{"formula": "InMoS3", "sg": "P312", "xc": "HSE06 hybrid DFT", "calculated E_g^dir [eV]": 1.67}
{"formula": "Sr2ScIrAsO3", "sg": "P4/nmm", "xc": "r2SCAN meta-GGA", "net magnetic moment μ [μB per atom]": 0.00}
{"formula": "Tl2GaTi(AsO4)3", "sg": "P213", "case": "temperature: 300, mass of: Tl, mass: 23.0", "xc": "Boltzmann equation in r²SCAN, with Tl's mass set to 23", "average lattice thermal conductivity at room temperature (BTE, r2SCAN) with the atomic mass of one element changed [W/(m K)]": 1.37, "largest eigenvalue of κ_lat (r2SCAN, phonon BTE, T = 300 K, one element's mass altered) [W/(m K)]": 1.37, "r2SCAN BTE phonon thermal conductivity κ_ph in the direction of poorest heat conduction at room temperature, with one element assigned a different mass [W/(m K)]": 1.37, "ratio of κ_ph along the most conductive direction to that along the least conductive at room temperature with one element assigned a different mass (Boltzmann transport, r²SCAN meta-GGA)": 1.00, "r2SCAN BTE isotope-pure κ_ph at room temperature, averaged over directions, with one element assigned a different mass [W/(m K)]": 1.37, "mean fractional linewidth ⟨Γ/ω⟩ at room temperature from the phonon BTE (r2SCAN, one element assigned a different mass) [%]": 7.39}
{"formula": "FeIr5", "sg": "Cmmm", "xc": "r2SCAN meta-GGA", "shear modulus [GPa]": 192, "E-modulus [GPa]": 482}
{"formula": "RbAg2Au3", "sg": "P6/mmm", "xc": "r2SCAN meta-GGA", "E_form [eV/atom]": -0.16}
{"formula": "ordered CdSnAs1.5P0.5", "sg": "C2", "xc": "r²SCAN+rVV10", "cell volume per atom [Å³/atom]": 27.2}
{"formula": "chalcopyrite BeSiAs2", "sg": "I-42d", "xc": "HSE06 with spin-orbit coupling, on the junction's k-mesh", "calculated junction material's electronic gap including spin–orbit effects [eV]": 1.56}
{"formula": "copper scandium oxide", "sg": "Pna21", "xc": "r2SCAN meta-GGA", "average screening contribution to the O 1s shift [eV]": 1.18}
{"formula": "rutile-type zinc fluoride", "xc": "r²SCAN for the defects, against the other code's G0W0 band edges", "p-type Fermi-level pinning energy relative to the G₀W₀ valence band maximum [eV]": 0.74, "depth of the n-type pinning level below the G₀W₀ quasiparticle CBM [eV]": 0.47}
{"formula": "Cs2TeSe2", "sg": "Cmc21", "xc": "r²SCAN+rVV10", "net magnetic moment μ [μB per atom]": 0.00}
{"formula": "AcZrNbO6", "sg": "P-31c", "xc": "PBE0", "high-frequency dielectric constant": 3.92, "min. optical phonon freq. (Γ point) [cm-1]": 72, "maximum phonon frequency ω_max at Γ (with NAC) [cm-1]": 735}
{"formula": "BaSr3Hf4Ge4O20", "sg": "P2", "case": "temperature: 300", "xc": "HSE06 hybrid DFT", "BTE-predicted c-direction phonon thermal conductivity κ_ph at room temperature in HSE06 [W/(m K)]": 1.97}